Calculated properties

orthorhombic GaAuLa2Te5 [Cmc21, no. 36] was studied in r²SCAN+rVV10, where its calculated band gap equals 0.21 eV.
Within r²SCAN, hexagonal Co3NbB2 [P6/mmm, no. 191] is found to have an electrons per atom (filled shells, Nb 4d) of 4.1, a band centre from the Fermi level (filled shells, Nb 4d) of -2.99 eV, an electrons per atom (filled shells, Co 3d) of 7.8, a band centre from the Fermi level (filled shells, Co 3d) of -2.57 eV, an electrons per atom (filled shells, B 2p) of 2.6 and a band centre from the Fermi level (filled shells, B 2p) of -4.74 eV.
orthorhombic AlZn2Sc [Amm2, no. 38] was studied in r²SCAN, where its energy of formation equals -0.35 eV per atom.
orthorhombic CuAg2HF6 [Pmn21, no. 31] was studied in HSE, where its calculated least direct gap equals 0.56 eV.
triclinic C16H8F6O6S2 [P-1, no. 2] was studied in r²SCAN+rVV10, where its electron density of states mass equals 6.2 m_e, its effective density of conduction states at 300 K equals 3.9e+20 per cm³, its distance to the next conduction band equals 1.39 eV, its hole mass equals 3.1 m_e, its hole density of states mass equals 7.2 m_e and its effective density of valence states at 300 K equals 4.9e+20 per cm³.
orthorhombic CrRb2F5 [Pnma, no. 62] was studied in HSE, where its calculated band gap equals 5.75 eV.
Within r²SCAN+rVV10, monoclinic HgAg2SiTeS3 [Cm, no. 8] is found to have an electrons per atom (filled shells, Ag 4d) of 9.8, a band centre from the valence band top (filled shells, Ag 4d) of -3.71 eV, an electrons per atom (filled shells, Hg 5d) of 10, a band centre from the valence band top (filled shells, Hg 5d) of -7.16 eV, an electrons per atom (filled shells, Si 3p) of 2.2 and an electrons per atom (filled shells, Te 5s) of 1.8.
orthorhombic ZnAu2AgCa2 [Ibam, no. 72] was studied in r²SCAN, where its energy of formation equals -0.58 eV per atom.
Within r²SCAN, CoNiSi4 [R-3m] is found to have a quadrupole coupling size (Ni) of 3.34 MHz and a highest NQR line (Ni) of 1.67 MHz.
SrCrF6 [Fm-3m] was studied in r²SCAN+U, where its site moments (Cr) equals 1.63 μB.
SrYS2 [R-3m] was studied in r²SCAN, where its field gradient Vzz (S) equals -0.16 ×10²¹ V/m², its field gradient's asymmetry (S) equals 0.00, its quadrupole coupling size (S) equals 0.267 MHz and its highest NQR line (S) equals 0.134 MHz.
orthorhombic ordered Sr1.5Ca0.5Ga [Immm, no. 71] was studied in r²SCAN, where its energy of formation equals -0.25 eV per atom.
trigonal Ta2CTeS [P3m1, no. 156] was studied in r²SCAN+rVV10, where its plasma frequency equals 2.17 eV, its rms Fermi velocity equals 3.80 ×10⁵ m/s, its resistivity times mean free path equals 44.0 ×10⁻¹⁶ Ω m², its lowest plasma frequency equals 0.61 eV, its highest plasma frequency equals 2.62 eV and its resistivity times mean free path along best axis equals 30.4 ×10⁻¹⁶ Ω m².
CsHgNbCl6 [P312] was studied in r²SCAN+rVV10, where its mean Bader basin volume (Cs) equals 38.9 Å³, its mean Bader basin volume (Hg) equals 39.5 Å³, its mean Bader basin volume (Nb) equals 11.0 Å³ and its mean Bader basin volume (Cl) equals 31.8 Å³.
Sc9Ga3O2 [P-3m1] was studied in r²SCAN, where its net moment equals 0.25 μB per atom.
Within r²SCAN, rhombohedral Ga3ZnSc4 [R-3m, no. 166] is found to have a mean interband ε2 from 800 to 2500 nm of 18.
Within r²SCAN, trigonal Lu2O2S [P-3m1, no. 164] is found to have an electrons per atom (filled shells, S 3p) of 4.8 and a band centre from the valence band top (filled shells, S 3p) of -1.85 eV.
Within r²SCAN, hexagonal KNpO5C [P63/mmc, no. 194] is found to have an electron mass (in the ab plane) of 30 m_e.
Within r²SCAN, hexagonal Ga2Ni3La [P6/mmm, no. 191] is found to have a field gradient Vzz (La) of 8.40 ×10²¹ V/m², a field gradient's asymmetry (La) of 0.00, a quadrupole coupling size (La) of 41.9 MHz, a highest NQR line (La) of 8.97 MHz, a field gradient Vzz (Ni) of -1.07 ×10²¹ V/m² and a field gradient's asymmetry (Ni) of 0.23.
Within r²SCAN, Ta2VRu3 [Cmmm] is found to have a net moment of 0.00 μB per atom.
Within r²SCAN+U, Ca12Co7FeO24 [P2] is found to have an energy of formation of -2.40 eV per atom.
Within r²SCAN, hexagonal Cu5Ca [P6/mmm, no. 191] is found to have a resistivity times mean free path along worst axis of 12.6 ×10⁻¹⁶ Ω m².
triclinic ZrAg2Se3 [P1, no. 1] was studied in r²SCAN, where its electron density of states mass equals 1.9 m_e, its effective density of conduction states at 300 K equals 6.5e+19 per cm³, its distance to the next conduction band equals 0.25 eV, its hole mass equals 1.0 m_e, its hole density of states mass equals 2.3 m_e and its effective density of valence states at 300 K equals 8.6e+19 per cm³.
Within r²SCAN, monoclinic Ti2AlKO6 [C2/c, no. 15] is found to have an electron mass (at 6° from c) of 3.2 m_e, an electron mass (at 6° from the normal to the bc plane) of 7.5 m_e and an electron mass (along b) of 14 m_e.